Simulation summary

Cd1 Mg3 S4(110) slab [Pmn2₁] | r²SCAN+rVV10 | surface energy: 0.7 J/m²